First-principles data

LAK on r2SCAN geometries gives an H atom (of a hydroxyl; nearest O at 0.982 and 1.80 Å; its O has Ga at 1.96 Å (which has 4 O), In at 2.20 Å (6 O), In at 2.49 Å (6 O)) at interstitial H (charge +1; as a hydroxyl; nearest metals Zn at 2.4 Å, Ga at 2.5 Å, Ga at 2.6 Å, In at 2.8 Å and In at 3.0 Å) in amorphous InGaZnO4 of low density (4.75 g/cm³) (remark: such values missed their lab check, which had only other elements; a learned potential made the glass; includes a lasting rearrangement of the glass) a quadrupole coupling C_Q of ²H of 0.234 MHz and a field-gradient asymmetry η of 0.07.
r2SCAN + Boltzmann transport with a constant mean free path gives Ga₂Mg [P6₃/mmc, #194] (r2SCAN structure) (remark: this method missed its lab check) an apparent carrier density from the size of the mean Hall coefficient at 295 K of 1.37 ×10²² cm⁻³ and a Hall mobility at 295 K per nm of mean free path of 2.63 cm²/(V s).
harmonic transition-state theory on RPBE//rev-vdW-DF2 gives the loss of one H atom from adsorbed Si₂H₆ to the Mo(110) surface, leaving SiH₃SiH₂* and H*, at a chlorine precoverage of 8.9 atoms per nm² (1.12 nm² cell) (remark: an adsorbed state may be short-lived; the layer rearranges into a higher form than its reference, and a lower one may exist; the barrier may be far too high, as the top wasn't joined to the reactant; getting through the layer probably has a higher barrier; no saddle, as the path falls straight to the products; the reactant is unbound in this method, so this means little) a log10 of the forward rate constant in s⁻¹ (200 °C) of -5.2, a log10 of the forward rate constant in s⁻¹ (300 °C) of -2.6 and a log10 of the forward rate constant in s⁻¹ (400 °C) of -0.7.
ωB97M-V/C-PCM//B3LYP-D4 predicts that HF₂⁻-mediated Si–N bond breaking in the Si(OH)₃-NHSiF₃ cluster model of silicon nitride in water (3 further explicit waters, etchant at 1 mol/L, associative path) (remark: this method missed its lab check; a lower path may exist; ωB97M-V's Si-N barriers are far below those from measured etch rates) has a Gibbs energy barrier at 25 °C (largest rise from the reactants or any minimum reached first) of 76.8 kJ/mol and a log10 of the Eyring rate per bond in s⁻¹ (25 °C, 1 mol/L of etchant) of -0.7.
transition-state theory on r2SCAN+rVV10 gives the reaction [C2H3O2]* + HfCl4 → Cl* + [C2H3O2]HfCl3 at a full inhibitor layer of acetic acid (bound by AcOH + OH* → C2H3O2* + H2O; 0.7 per nm²) on methylated amorphous SiO₂ with 2.8 Si-CH₃/nm² and 1.4 OH/nm² (model of SiOCH) (1.45 nm² cell, gas at 10 Pa) (remark: not checked against measurements; one patch of a glass that a learned potential made; the slab may have a lower form; with estimated vibrations) a log10 of the prefactor of the reaction from the adsorbed state in s⁻¹ (250 °C) of 11.6 and a log10 of the rate constant of the reaction from the adsorbed state in s⁻¹ (250 °C) of -1.2.
LAK on r2SCAN geometries predicts that an O atom (bonded to 2 In and 2 Ga; 2.91 Å from the defect) at an O vacancy holding one H (charge +1; as H on metal; the missing O was bonded to 2 In and 2 Ga; nearest metals Ga at 1.8 Å, Ga at 2.2 Å, In at 2.3 Å, In at 2.7 Å and Ga at 3.5 Å) in amorphous InGaO_x (In/Ga = 1/2) (remark: such values missed their lab check; a learned potential made the glass; includes a lasting rearrangement of the glass) has a quadrupole coupling C_Q of ¹⁷O of -2.82 MHz.
DFT-r2SCAN gives an O atom (bonded to 3 In and 1 Zn; 2.94 Å from the defect) at interstitial H (charge -1; as a hydroxyl; nearest metals In at 2.6 Å, Zn at 2.7 Å, In at 2.7 Å, In at 2.7 Å and In at 2.8 Å) in In-Ga-Zn oxide (amorphous, 2:1:2 metal atomic ratio) (remark: not checked against measurements; a learned potential made the glass; it may ionize in a larger cell; metals trap two of the electrons, and in HSE06 such forms are almost never as stable as charge +1; includes a lasting rearrangement of the glass; without the cell's charged background, about 0.2 eV higher per unit of positive charge; with the core hole its sign may differ) an initial-state O 1s binding-energy shift (relative to its element's mean in the defect-free film) of -0.42 eV and an initial-state O 1s binding-energy shift (relative to the same atom without the defect) of -0.08 eV.
PBE0-D3(BJ)//ωB97X-D3(BJ) gives the gas-phase DEA reaction MoO₂(NH₂) + e⁻ → MoO(NH₂) + O⁻ (remark: not checked against measurements) a thermochemical threshold energy at 0 K of 5.01 eV.
r2SCAN+rVV10//rev-vdW-DF2 predicts that SiHCl₃/C49-TiSi₂(021) (Si-terminated, a < c < b) (remark: the same calculation in rev-vdW-DF2 missed its lab check) has an adsorption energy (negative if bound) of -0.35 eV and a formation energy (against HCl(g), SiH4(g) and H2(g)) of -2.88 eV.
r2SCAN+rVV10 predicts that a C atom (bonded to H and 2 C, and to Si of the surface) of intact adsorbed acetylacetone (enol) on bare CoSi2(111), ending in a Si-Co-Si trilayer (coverage 0.91 per nm²) has a bond length C-H of 1.09 Å, a shortest bond length C-C of 1.41 Å, a longest bond length C-C of 1.51 Å, a bond length C-Si (to the surface) of 2.11 Å and a height above the adsorbate-free surface's top heavy atom of 1.9 Å.
DD-r2SCAN gives Hf-site Cd (Cd_Hf) in m-HfO₂ (net spin 1 μB at charge -1 and 0 μB at charge -2) (remark: one charge is never the lowest (negative U); such values missed their lab check) a vertical emission energy if radiative (electron capture at charge -1) of 3.66 eV and a vertical photoionization energy (electron release from charge -2) of 6.07 eV.
harmonic transition-state theory on RPBE//rev-vdW-DF2 gives the elementary step CH* → C* + H* on Al₃Sc(111) (Al/Sc-terminated) a log10 of the forward rate constant in s⁻¹ (200 °C) of -1.9, a log10 of the forward rate constant in s⁻¹ (300 °C) of 0.7 and a log10 of the forward rate constant in s⁻¹ (400 °C) of 2.6.
r2SCAN ΔSCF on r2SCAN+rVV10 geometries gives a surface Al atom (bonded to 6 Ru and 2 Al, and to F of the adsorbate; level with the adsorbate-free surface's top heavy atom; one of 2 alike) beside reacted F2 (split into 2 × F (on Al and Ru)) on bare RuAl(110) (coverage 1.00 per nm²) (remark: its lab check passed, but had no case like this; other products may be lower) a core-level Al 2p3/2 binding-energy shift (relative to the substrate's own line) of 0.70 eV, an initial-state part of the Al 2p3/2 shift (relative to the substrate's own line) of 0.67 eV and a final-state (screening) part of the Al 2p3/2 shift (relative to the substrate's own line) of 0.03 eV.
rev-vdW-DF2 gives atomic aluminum adsorbed on iridium (111) with aluminum preadsorbed at 11.6 atoms/nm² (1.03 nm² cell) (remark: the surface itself rearranges; the layer rearranges into a higher form than its reference, and a lower one may exist; the search may have missed a lower arrangement of the layer) a net Bader charge on the adsorbate of 1.03 e, a work function change on adsorption of -0.02 eV and a highest harmonic wavenumber of the adsorbate of 254 cm-1.
ωB97X-D3(BJ) gives the reactant complex of the gas-phase reaction MoH2Cp2 + SiH3OSiOSiH3 → MoH(SiH(OSiH3)2)Cp2 (singlet; second reactant: a molecular model of a twofold Si, which is a silylene; surface modeled: silica) a Mo-H distance (bond that the reaction breaks) of 1.69 Å, a Mo-H Mayer bond order (bond that the reaction breaks) of 0.69, a Mo-Si distance (bond that the reaction forms) of 3.29 Å, a Mo-Si Mayer bond order (bond that the reaction forms) of 0.26, a Si-H distance (bond that the reaction forms) of 2.05 Å and a Si-H Mayer bond order (bond that the reaction forms) of 0.18.
ωB97M-V//PBE0-D3(BJ) gives the gas-phase reaction Fe(CO)4(SMe2) → Fe(CO)4 + Me2S (remark: this method missed its lab check; unsure, as CCSD(T) disagrees; a ground state's spin is unsure) a bond dissociation enthalpy at 298 K of 106.0 kJ/mol, a Gibbs energy of reaction at 298 K and 1 bar of 48 kJ/mol, a Gibbs energy of reaction at 500 K and 1 bar of 8 kJ/mol and a Gibbs energy of reaction at 700 K and 1 bar of -32 kJ/mol.
DFT-r2SCAN gives HfO₂ in the tetragonal P42/nmc structure with Y replacing 12.5% of the cations, charge-balanced by vacancies on 3.12% of the O sites (clamped to the polar phase's (111) plane at 0% biaxial strain, in its own lowest orientation, one quasi-random Hf28Y4O62 cell) (remark: not checked against measurements; the tetragonal cell is distorted, and is tetragonal only on average) a mean optical permittivity of 4.60.
B3LYP-D4/C-PCM gives the breaking of the Si-Ge bond in a cluster model of SiGe, SiH(GeH₃)₂-GeH₃, on reaction with HF in the aqueous phase (3 further explicit waters, etchant at 1 mol/L, associative path) (remark: this method missed its lab check; ωB97M-V's barriers for Ge and SiGe are far above those from measured etch rates) a Gibbs energy rise at 25 °C (between the two points that set ωB97M-V's barrier) of 124.2 kJ/mol.
LAK on r2SCAN geometries gives 3C-SiC (F-43m) with Sn on 3.12% of the C sites (1.5×10²¹ cm⁻³) (periodic array of neutral dopants, at the undoped r2SCAN lattice, no spin-orbit coupling) (remark: not checked against measurements; the valence band edge is ill-defined) a theoretical mean energy of the lowest impurity band in the gap (above the valence band edge) of 0.59 eV, a theoretical bottom of the lowest impurity band in the gap (above the valence band edge) of 0.43 eV, a theoretical top of the lowest impurity band in the gap (above the valence band edge) of 1.10 eV, a filling of the lowest impurity band in the gap of 100 %, a share on Sn of the lowest impurity band in the gap of 35 % and a share on Sn's neighbors of the lowest impurity band in the gap of 22 %.
LAK on r2SCAN geometries gives SiGe (space group F-43m) doped with 8.7×10²⁰ cm⁻³ N occupying 3.7% of the Si sublattice (ordered alloy, periodic array of neutral dopants, at the undoped r2SCAN lattice, no spin-orbit coupling) (remark: not checked against measurements) a theoretical change in the band gap on doping (between the host-like band edges) of 0.028 eV.
r2SCAN+rVV10 gives the etch step (*Ge)2(*SiH)Ge(OH) + H2O(g) + H2O(g) → (*Ge)2Ge(OH)2 + *SiH2 + H2O(g) (H2O breaking the Ge-Si dimer bond, with a second H2O as the proton's relay) on H-terminated Si₀.₅Ge₀.₅(100)-(2×1) surface with one H per dimer atom (1.22 nm² cell) (remark: one random arrangement of the alloy; the saddle covers only part of the step) a Ge-O distance at the transition state (a bond that the reaction forms) of 1.92 Å, a O-H distance at the transition state (a bond that the reaction forms) of 1.24 Å, a Si-H distance at the transition state (a bond that the reaction forms) of 2.07 Å, a O-H distance at the transition state (a bond that the reaction breaks, shorter of two) of 1.06 Å, a O-H distance at the transition state (a bond that the reaction breaks, longer of two) of 1.17 Å and a Ge-Si distance at the transition state (a bond that the reaction breaks) of 4.17 Å.
DFT-PBEsol predicts that Pd₄BaB [Pnma, #62] (r2SCAN structure, axes b < a < c) has a ballistic conductance per area (across the (111) plane) of 0.274 ×10¹⁵ S/m².
r2SCAN+rVV10 gives AlN (wurtzite), Si content 6.25% of cation sites, compensating cation vacancies 2.08% of cation sites (stress-free, one quasi-random Al44Si3N48 cell) (remark: this method missed its lab check) an electromechanical coupling kt² of 6.9 %.
rev-vdW-DF2 gives an ordered monolayer of the sulfonic acid C12H26O3S (R-SO3H → RSO3* + ½ H2, R = dodecyl) on Cu(100) (clean surface) (4.51 molecules per nm², 2 per cell) (remark: this kind of calculation missed its lab check) a monolayer thickness (from the uncoated surface's top atom to the molecules', not counting H) of 15.4 Å.
ωB97M-V//r2SCAN+rVV10 predicts that the reaction Ga(CH3)3(g) → Ga(CH3)2* + CH3* (dissociative adsorption; Ga(CH3)2 goes to the N atom and CH3 to the Ga atom) at two bonded surface atoms (bare Ga and bare N) on clean GaN(101̄0) with one In atom substituted at the nearest same-type surface site not bonded to the reaction site (1.32 nm² cell) (remark: r2SCAN+rVV10 missed its lab check on barriers) has an activation barrier (from the adsorbed state) of 0.04 eV, a transition-state energy (relative to the separated reactants) of -1.74 eV and a reverse barrier of 0.89 eV.
PBEsol ΔSCF on r2SCAN+rVV10 geometries gives a P atom (bonded to O and 3 Cl) of gaseous phosphoryl chloride (POCl3) (isolated molecule) a core-level P 2p3/2 binding energy (from the vacuum level, calibrated to one measured line) of 140.72 eV and a core-level P 2p3/2 binding-energy shift (relative to P bonded to 3 H in gaseous PH3) of 3.69 eV.
a collision-limit estimate on ωB97M-V//PBE0-D3(BJ) predicts that the gas-phase reaction AsHMe2 → AsMe2 + H (remark: not checked against measurements) has a log10 of an upper bound on the high-pressure rate constant in s⁻¹ (200 °C) of -16.5, a log10 of an upper bound on the high-pressure rate constant in s⁻¹ (300 °C) of -10.7 and a log10 of an upper bound on the high-pressure rate constant in s⁻¹ (400 °C) of -6.6.
DFT-r2SCAN gives polar o-ZrO₂ with 3.12% of the cations replaced by Sr and 1.56% of the O sites left vacant as compensation ((001) film at -3% biaxial strain, one quasi-random Zr31SrO63 cell, uniform polarization reversal through the tetragonal structure) (remark: the same calculation in r2SCAN+rVV10 missed its lab check; real films switch at far lower fields) an intrinsic coercive field from the path's steepest slope (forward) of 8.9 MV/cm and an intrinsic coercive field from the path's steepest slope (backward) of 5.9 MV/cm.
DFT-r2SCAN gives the B–Pt complex (B_Si–Pt_Si) in diamond cubic Si (charge -1, Cs symmetry) a bond length B-Si (the shortest at the defect, 64-site cell, one k-point) of 2.002 Å and a net spin moment of 0 μB.
LC-ωPBE gives a Si dangling bond (backed by three Si, a centre of the Pb family) near the interface of SiO₂-covered Si(110) capped with HfO₂ (0.9 Å into the Si from interface 1, the upper (110) face of Si against SiO2, total charge 0, reaction: Si• + H2 → Si-H + H) (remark: one path at one site in one model; the released atom ends up bonded, not free; the same calculation in HSE06 missed its lab check) a forward barrier of 1.30 eV, a reverse barrier of 0.86 eV and a reaction energy (final less initial state) of 0.44 eV.
LC-ωPBE-D3(BJ)/SMD//B3LYP-D4 gives Si–O bond cleavage in SiF₃-OAs(OH)₂ (a cluster model of As-doped oxide) by aqueous H₃PO₄ (3 further explicit waters, etchant at 1 mol/L, associative path) (remark: this method missed its lab check) a Gibbs energy of the reactant complex relative to the separated reactants (25 °C) of 13.3 kJ/mol, a Gibbs energy of the first transition state relative to the separated reactants (Si-O forms, 25 °C) of 26.4 kJ/mol, a Gibbs energy of the first intermediate relative to the separated reactants (adduct, 25 °C) of 10.7 kJ/mol, a Gibbs energy of the second transition state relative to the separated reactants (Si-O forms, 25 °C) of 37.7 kJ/mol, a Gibbs energy of the second intermediate relative to the separated reactants (adduct, 25 °C) of 22.6 kJ/mol and a Gibbs energy of the third intermediate relative to the separated reactants (adduct, 25 °C) of 16.0 kJ/mol.
DFT-PBEsol predicts that Mg and Ti co-doped wurtzite GaN (4.17% and 4.17% of cation sites, respectively) (stress-free, one quasi-random Ga44Mg2Ti2N48 cell, lowest unconstrained path found for polarization reversal in 48 formula units) (remark: not checked against measurements) has a switching barrier of 105.4 meV per formula unit.